Relaxed structures from a DFT study of Cu on Si's site at the 90° Shockley partial in Si (Fd-3m)

They can include metastable forms and reference structures, such as a clean host or a free molecule. Learned potentials proposed many of the starting structures, and made any amorphous part.

The defect in the dipole's cell (CuSi575, net moment 1 μB), relaxed in r2SCAN:
576
Lattice="18.8602 -18.9094 0.0129 21.0645 18.9094 -0.0214 0 0 15.3992" pbc="T T T"
Si 21.815 -15.347 0.01
Si 21.731 -12.989 0.009
Si 17.272 -12.213 0.007
Si 23.916 -12.16 0.011
Si 10.544 -9.866 0.011
Si 17.257 -9.845 0.008
Si 23.899 -9.817 0.012
Si 19.486 -9.054 0.01
Si 19.529 -6.693 0.014
Si 26.136 -6.698 0.013
Si 8.26 -5.88 0.005
Si 15.075 -5.898 0.006
Si 21.76 -5.898 0.014
Si 28.348 -5.947 0.038
Si 15.179 -3.531 0.007
Si 21.878 -3.541 0.017
Si 3.674 -2.754 0.008
Si 17.456 -2.759 0.012
Si 24.117 -2.744 0.016
Si 17.756 -0.409 0.021
Si 24.414 -0.397 0.002
Si 1.059 0.396 0.003
Si 19.999 0.396 0.009
Si 20.264 2.746 0.016
Si 26.975 2.73 0.023
Si 7.333 2.792 -0.002
Si 13.744 2.891 0.019
Si 22.511 3.546 0.021
Si 15.955 3.597 0.012
Si 16.016 5.932 0.01
Si 22.616 5.905 0.012
Si 29.337 5.855 0.034
Si 31.591 6.64 -0.006
Si 18.227 6.704 0.007
Si 24.858 6.686 0.017
Si 18.249 9.05 0.001
Si 11.641 9.062 -0.009
Si 24.89 9.052 0.004
Si 13.848 9.815 0.018
Si 20.455 9.847 -0.003
Si 27.126 9.835 0.011
Si 13.827 12.147 0.044
Si 20.421 12.203 -0.014
Si 27.102 12.21 -0.005
Si 22.628 12.997 -0.014
Si 28.411 -3.608 0.068
Si 30.613 -2.881 0.136
Si 3.331 -0.397 0.066
Si 7.623 0.429 0.066
Si 29.272 3.466 0.072
Si 13.355 0.609 0.268
Si 31.034 -0.618 0.672
Si 11.137 0.614 1.256
Si 33.271 -0.602 1.618
Si 11.726 -3.423 1.805
Si 37.628 0.389 1.833
Si 10.575 2.865 1.76
Si 16.292 -16.154 1.912
Si 18.499 -15.352 1.925
Si 18.408 -12.994 1.928
Si 25.018 -12.958 1.922
Si 13.884 -12.26 1.928
Si 20.618 -12.201 1.931
Si 13.89 -9.866 1.924
Si 20.594 -9.844 1.933
Si 27.186 -9.82 1.911
Si 16.132 -9.065 1.936
Si 29.406 -9.103 1.932
Si 9.429 -9.037 1.939
Si 22.804 -9.043 1.938
Si 29.407 -6.785 1.944
Si 16.173 -6.688 1.941
Si 22.839 -6.692 1.941
Si 9.437 -6.633 1.926
Si 18.423 -5.908 1.941
Si 25.054 -5.909 1.937
Si 11.691 -5.822 1.867
Si 25.149 -3.557 1.949
Si 4.831 -3.53 1.938
Si 18.535 -3.545 1.947
Si 33.74 -2.886 1.9
Si 20.789 -2.751 1.942
Si 7.056 -2.703 1.95
Si 14.067 -2.702 1.912
Si 21.044 -0.398 1.945
Si 23.303 0.402 1.923
Si 16.971 2.748 1.942
Si 4.065 2.763 1.924
Si 23.604 2.751 1.949
Si 32.704 3.377 1.913
Si 19.197 3.541 1.944
Si 6.218 3.609 1.901
Si 12.71 3.726 1.924
Si 32.706 5.796 1.911
Si 19.299 5.895 1.933
Si 25.974 5.89 1.945
Si 12.732 6.033 1.932
Si 14.95 6.728 1.934
Si 21.521 6.696 1.936
Si 8.337 6.767 1.864
Si 28.26 9.045 1.941
Si 14.956 9.055 1.938
Si 21.556 9.056 1.925
Si 17.155 9.836 1.926
Si 23.779 9.851 1.927
Si 17.12 12.177 1.917
Si 23.754 12.215 1.916
Si 19.306 12.99 1.907
Si 25.978 13.013 1.92
Si 19.203 15.343 1.889
Si 21.387 16.147 1.894
Si 21.026 18.5 1.877
Si 31.6 -6.025 2.008
Si 27.361 -2.783 1.978
Si 14.539 -0.374 2.015
Si 27.565 -0.42 1.968
Si 4.465 0.416 1.986
Si 16.762 0.395 1.972
Si 30.354 2.642 2.029
Si 25.885 3.519 1.963
Si 28.234 6.651 1.972
Si 31.583 -3.701 2.07
Si 6.781 -0.337 2.1
Si 29.76 0.337 2.354
Si 11.239 -0.341 3.467
Si 34.246 0.339 3.616
Si 36.551 -0.418 3.742
Si 9.462 3.682 3.695
Si 19.628 -16.147 3.85
Si 15.056 -13.013 3.847
Si 26.088 -9.071 3.844
Si 12.777 -9.03 3.842
Si 12.798 -6.63 3.823
Si 34.816 -3.609 3.848
Si 8.311 -3.383 3.85
Si 3.65 -2.761 3.849
Si 10.664 -2.648 3.754
Si 3.307 -0.403 3.846
Si 1.064 0.402 3.805
Si 33.972 2.702 3.805
Si 13.685 2.78 3.832
Si 36.195 3.53 3.815
Si 9.445 6.006 3.766
Si 31.602 6.636 3.847
Si 18.241 9.027 3.845
Si 20.445 9.837 3.847
Si 20.414 12.195 3.832
Si 27.145 12.262 3.844
Si 16.021 12.954 3.843
Si 22.618 12.99 3.835
Si 22.515 15.347 3.82
Si 18.106 16.146 3.813
Si 21.817 -15.344 3.859
Si 21.724 -12.993 3.857
Si 17.28 -12.215 3.853
Si 23.918 -12.195 3.856
Si 10.547 -9.868 3.858
Si 23.888 -9.852 3.859
Si 17.262 -9.849 3.856
Si 19.488 -9.061 3.859
Si 19.527 -6.701 3.862
Si 26.096 -6.743 3.86
Si 28.31 -6.042 3.862
Si 15.062 -5.87 3.865
Si 21.752 -5.904 3.866
Si 8.323 -5.798 3.86
Si 28.332 -3.735 3.879
Si 15.14 -3.493 3.874
Si 21.86 -3.549 3.869
Si 24.086 -2.757 3.872
Si 17.438 -2.745 3.877
Si 17.734 -0.396 3.94
Si 24.294 -0.402 3.875
Si 13.439 0.423 3.909
Si 20.004 0.395 3.906
Si 26.506 0.375 3.866
Si 20.271 2.747 3.873
Si 26.976 2.706 3.905
Si 7.286 2.894 3.853
Si 15.905 3.542 3.862
Si 22.517 3.546 3.874
Si 29.349 5.829 3.915
Si 15.996 5.892 3.857
Si 22.625 5.909 3.862
Si 18.21 6.678 3.856
Si 24.867 6.698 3.865
Si 11.64 6.766 3.855
Si 11.639 9.085 3.862
Si 24.906 9.072 3.852
Si 13.86 9.802 3.869
Si 27.146 9.871 3.858
Si 13.849 12.123 3.892
Si 30.468 -2.879 4.001
Si 29.311 3.43 3.98
Si 7.693 0.604 4.118
Si 29.895 -0.634 4.527
Si 9.899 0.606 5.122
Si 27.714 -0.612 5.594
Si 33.426 -0.431 5.649
Si 10.438 2.85 5.628
Si 11.717 -3.432 5.74
Si 37.69 0.398 5.663
Si 8.35 6.747 5.716
Si 17.129 12.15 5.749
Si 19.222 15.343 5.737
Si 21.404 16.15 5.746
Si 21.091 18.511 5.716
Si 16.288 -16.154 5.766
Si 18.496 -15.356 5.778
Si 18.406 -12.997 5.782
Si 25.015 -12.944 5.796
Si 13.937 -12.205 5.774
Si 20.616 -12.207 5.785
Si 20.587 -9.851 5.787
Si 13.916 -9.829 5.766
Si 27.193 -9.83 5.764
Si 22.796 -9.059 5.784
Si 29.399 -9.069 5.796
Si 9.43 -9.043 5.785
Si 16.153 -9.047 5.78
Si 16.189 -6.679 5.781
Si 22.824 -6.712 5.792
Si 29.402 -6.747 5.806
Si 9.436 -6.641 5.782
Si 31.61 -6.019 5.821
Si 18.436 -5.904 5.789
Si 25.034 -5.942 5.788
Si 11.686 -5.83 5.762
Si 25.102 -3.606 5.8
Si 4.812 -3.542 5.77
Si 18.549 -3.546 5.793
Si 27.31 -2.898 5.79
Si 33.709 -2.797 5.75
Si 7.023 -2.704 5.764
Si 14.03 -2.697 5.824
Si 20.801 -2.749 5.801
Si 21.087 -0.401 5.825
Si 4.292 0.407 5.806
Si 23.328 0.404 5.831
Si 16.957 2.744 5.794
Si 4.063 2.773 5.774
Si 23.605 2.755 5.805
Si 19.191 3.533 5.794
Si 25.876 3.531 5.811
Si 32.851 3.509 5.768
Si 6.223 3.63 5.797
Si 12.654 3.58 5.758
Si 12.699 5.925 5.767
Si 19.296 5.891 5.784
Si 25.972 5.898 5.795
Si 32.781 5.883 5.765
Si 14.917 6.677 5.781
Si 21.52 6.69 5.785
Si 28.227 6.669 5.813
Si 14.945 9.013 5.784
Si 21.553 9.051 5.774
Si 28.257 9.056 5.786
Si 17.148 9.808 5.766
Si 23.776 9.843 5.776
Si 23.747 12.207 5.762
Si 19.309 12.986 5.754
Si 25.967 13.004 5.764
Si 31.591 -3.698 5.859
Si 6.509 -0.371 5.874
Si 16.608 0.401 5.867
Si 30.629 2.683 5.877
Si 14.28 -0.336 5.956
Si 31.253 0.376 6.098
Si 9.805 -0.372 7.309
Si 34.526 0.375 7.539
Si 34.832 -3.645 7.636
Si 10.41 -2.679 7.595
Si 36.725 -0.413 7.62
Si 26.847 0.332 7.64
Si 9.457 3.675 7.588
Si 9.436 5.999 7.644
Si 19.623 -16.148 7.708
Si 21.814 -15.347 7.713
Si 15.068 -12.995 7.705
Si 21.73 -12.989 7.712
Si 17.289 -12.2 7.71
Si 23.916 -12.159 7.713
Si 10.551 -9.86 7.711
Si 17.265 -9.834 7.711
Si 23.899 -9.817 7.713
Si 12.788 -9.05 7.694
Si 19.492 -9.049 7.714
Si 26.107 -9.036 7.691
Si 12.821 -6.664 7.674
Si 19.533 -6.688 7.719
Si 26.136 -6.695 7.711
Si 8.259 -5.879 7.705
Si 15.08 -5.894 7.709
Si 21.763 -5.896 7.721
Si 28.349 -5.932 7.729
Si 28.405 -3.589 7.742
Si 8.184 -3.505 7.693
Si 15.183 -3.528 7.712
Si 21.88 -3.536 7.73
Si 3.674 -2.751 7.711
Si 17.463 -2.756 7.72
Si 24.118 -2.744 7.73
Si 17.77 -0.408 7.738
Si 24.512 -0.405 7.695
Si 1.055 0.397 7.715
Si 20.021 0.393 7.74
Si 20.269 2.745 7.723
Si 27.04 2.698 7.693
Si 34.01 2.706 7.693
Si 7.33 2.793 7.698
Si 13.741 2.89 7.72
Si 22.516 3.542 7.729
Si 36.216 3.549 7.687
Si 15.952 3.598 7.714
Si 29.365 5.829 7.72
Si 16.015 5.932 7.711
Si 22.618 5.902 7.715
Si 31.609 6.647 7.691
Si 11.64 6.741 7.687
Si 18.225 6.704 7.705
Si 24.86 6.683 7.718
Si 18.249 9.049 7.697
Si 11.641 9.066 7.696
Si 24.891 9.051 7.705
Si 13.859 9.795 7.706
Si 20.454 9.849 7.696
Si 27.125 9.839 7.709
Si 13.85 12.119 7.716
Si 20.421 12.205 7.684
Si 27.1 12.214 7.694
Si 16.033 12.928 7.663
Si 22.627 13.001 7.688
Si 22.531 15.359 7.679
Si 18.117 16.133 7.656
Si 30.624 -2.877 7.815
Si 3.327 -0.394 7.772
Si 7.616 0.429 7.765
Si 29.345 3.427 7.751
Si 13.351 0.608 7.968
Si 31.161 -0.621 8.236
Si 11.132 0.614 8.954
Si 33.34 -0.636 9.267
Si 11.724 -3.422 9.505
Si 10.573 2.865 9.46
Si 16.299 -16.151 9.631
Si 18.504 -15.347 9.636
Si 18.413 -12.989 9.635
Si 25.02 -12.954 9.624
Si 13.893 -12.253 9.629
Si 20.623 -12.196 9.636
Si 13.895 -9.86 9.626
Si 20.602 -9.838 9.636
Si 27.188 -9.813 9.613
Si 16.136 -9.06 9.638
Si 29.403 -9.085 9.635
Si 9.431 -9.037 9.637
Si 22.812 -9.034 9.64
Si 29.408 -6.759 9.645
Si 16.179 -6.683 9.645
Si 22.855 -6.682 9.644
Si 9.437 -6.632 9.625
Si 18.43 -5.903 9.646
Si 25.072 -5.893 9.64
Si 11.691 -5.822 9.567
Si 4.829 -3.529 9.64
Si 33.777 -2.918 9.571
Si 14.065 -2.702 9.613
Si 23.424 0.387 9.646
Si 37.664 0.395 9.597
Si 23.637 2.743 9.641
Si 4.065 2.765 9.628
Si 16.97 2.752 9.644
Si 32.724 3.387 9.611
Si 19.196 3.544 9.644
Si 25.921 3.494 9.636
Si 6.218 3.611 9.603
Si 12.708 3.726 9.624
Si 32.719 5.803 9.61
Si 19.297 5.899 9.633
Si 25.989 5.873 9.631
Si 12.731 6.034 9.632
Si 28.245 6.645 9.648
Si 14.949 6.729 9.635
Si 21.52 6.698 9.635
Si 8.338 6.772 9.566
Si 28.264 9.041 9.629
Si 14.955 9.055 9.639
Si 21.554 9.058 9.625
Si 17.155 9.835 9.62
Si 23.778 9.851 9.625
Si 17.121 12.175 9.606
Si 23.753 12.216 9.616
Si 19.308 12.986 9.609
Si 25.976 13.014 9.62
Si 19.208 15.337 9.591
Si 21.39 16.146 9.602
Si 21.049 18.502 9.616
Si 31.623 -6.073 9.672
Si 31.632 -3.765 9.708
Si 18.547 -3.539 9.656
Si 25.183 -3.541 9.653
Si 27.402 -2.762 9.675
Si 7.054 -2.702 9.651
Si 20.807 -2.746 9.657
Si 14.535 -0.374 9.715
Si 21.12 -0.399 9.661
Si 27.764 -0.423 9.685
Si 4.463 0.417 9.692
Si 16.756 0.398 9.674
Si 30.406 2.609 9.722
Si 6.779 -0.337 9.802
Si 30.01 0.252 10.028
Si 11.235 -0.341 11.164
Si 34.137 0.293 11.334
Si 9.463 3.683 11.395
Si 12.775 -9.031 11.542
Si 26.111 -9.032 11.546
Si 12.797 -6.63 11.523
Si 34.821 -3.644 11.533
Si 8.31 -3.385 11.549
Si 10.661 -2.648 11.453
Si 36.501 -0.44 11.463
Si 1.078 0.406 11.532
Si 33.933 2.669 11.519
Si 13.684 2.781 11.53
Si 36.168 3.511 11.525
Si 9.445 6.007 11.465
Si 31.6 6.638 11.541
Si 18.238 9.033 11.546
Si 24.908 9.066 11.545
Si 20.444 9.837 11.548
Si 27.148 9.866 11.55
Si 20.411 12.193 11.537
Si 27.145 12.258 11.54
Si 16.023 12.93 11.539
Si 22.617 12.987 11.538
Si 22.513 15.343 11.527
Si 18.101 16.135 11.515
Si 19.635 -16.142 11.558
Si 21.824 -15.335 11.564
Si 15.042 -13.027 11.551
Si 21.734 -12.981 11.56
Si 17.271 -12.221 11.557
Si 23.929 -12.177 11.559
Si 10.547 -9.867 11.557
Si 17.261 -9.853 11.558
Si 23.908 -9.827 11.56
Si 19.49 -9.058 11.561
Si 19.54 -6.696 11.565
Si 26.144 -6.691 11.562
Si 15.061 -5.87 11.565
Si 21.77 -5.892 11.569
Si 28.358 -5.942 11.569
Si 8.322 -5.8 11.559
Si 28.461 -3.598 11.579
Si 15.139 -3.493 11.574
Si 21.898 -3.536 11.577
Si 3.648 -2.763 11.555
Si 30.643 -2.817 11.593
Si 17.436 -2.744 11.576
Si 24.139 -2.737 11.583
Si 3.316 -0.404 11.561
Si 17.739 -0.395 11.631
Si 24.472 -0.394 11.612
Si 13.433 0.423 11.606
Si 20.015 0.395 11.589
Si 26.766 0.37 11.642
Si 20.278 2.748 11.565
Si 27.004 2.724 11.597
Si 7.288 2.894 11.553
Si 15.902 3.548 11.563
Si 22.528 3.543 11.559
Si 29.308 3.453 11.638
Si 29.35 5.843 11.594
Si 15.993 5.899 11.56
Si 22.629 5.907 11.554
Si 18.208 6.683 11.556
Si 24.874 6.69 11.55
Si 11.639 6.769 11.553
Si 11.637 9.089 11.56
Si 13.857 9.802 11.572
Si 13.842 12.123 11.594
Si 7.697 0.604 11.818
Cu 31.181 -0.542 11.9
Si 9.902 0.607 12.822
Si 33.146 -0.588 13.291
Si 10.44 2.85 13.327
Si 11.715 -3.433 13.438
Si 37.646 0.385 13.368
Si 8.352 6.749 13.415
Si 19.207 15.338 13.445
Si 21.066 18.506 13.423
Si 16.276 -16.162 13.466
Si 18.488 -15.357 13.479
Si 18.405 -12.996 13.482
Si 25.018 -12.942 13.495
Si 13.898 -12.242 13.474
Si 20.618 -12.199 13.485
Si 13.898 -9.854 13.465
Si 20.6 -9.839 13.486
Si 27.194 -9.827 13.463
Si 16.138 -9.062 13.479
Si 29.397 -9.065 13.492
Si 9.428 -9.044 13.483
Si 22.813 -9.034 13.484
Si 16.182 -6.69 13.479
Si 22.861 -6.679 13.491
Si 29.397 -6.742 13.504
Si 9.435 -6.643 13.481
Si 31.598 -6.017 13.528
Si 18.431 -5.91 13.485
Si 25.083 -5.884 13.489
Si 11.684 -5.831 13.461
Si 31.582 -3.692 13.547
Si 4.815 -3.547 13.47
Si 18.548 -3.55 13.487
Si 25.21 -3.529 13.502
Si 33.725 -2.869 13.454
Si 27.455 -2.768 13.517
Si 7.025 -2.706 13.465
Si 14.026 -2.697 13.521
Si 20.803 -2.75 13.491
Si 27.963 -0.451 13.549
Si 21.092 -0.4 13.501
Si 4.307 0.41 13.51
Si 23.337 0.406 13.493
Si 16.958 2.745 13.49
Si 4.07 2.775 13.475
Si 23.604 2.758 13.496
Si 32.756 3.432 13.468
Si 19.192 3.536 13.485
Si 25.872 3.54 13.499
Si 6.228 3.632 13.497
Si 12.655 3.58 13.457
Si 32.73 5.831 13.464
Si 12.7 5.925 13.464
Si 19.296 5.895 13.48
Si 25.967 5.904 13.489
Si 14.915 6.686 13.485
Si 21.523 6.689 13.479
Si 28.223 6.67 13.503
Si 14.938 9.025 13.494
Si 21.554 9.049 13.471
Si 28.255 9.055 13.482
Si 17.145 9.808 13.472
Si 23.779 9.838 13.471
Si 17.12 12.149 13.459
Si 23.749 12.202 13.461
Si 19.303 12.982 13.459
Si 25.97 12.998 13.463
Si 21.393 16.146 13.45
Si 6.518 -0.372 13.577
Si 16.601 0.403 13.554
Si 30.47 2.659 13.58
Si 14.274 -0.336 13.651
Si 30.407 0.287 13.917
Si 9.811 -0.372 15.009
Si 34.311 0.332 15.159
Si 10.411 -2.68 15.295
Si 36.587 -0.426 15.276
Si 9.46 3.675 15.287
Si 9.437 5.998 15.342
Si 19.625 -16.15 15.402
Si 15.045 -13.014 15.4
Si 12.781 -9.056 15.392
Si 26.106 -9.038 15.39
Si 12.817 -6.668 15.372
Si 34.81 -3.658 15.374
Si 8.186 -3.506 15.392
Si 26.696 0.377 15.372
Si 33.955 2.682 15.375
Si 36.179 3.526 15.377
Si 11.642 6.738 15.383
Si 16.021 12.921 15.38
Si 22.53 15.355 15.376
Si 18.09 16.134 15.359
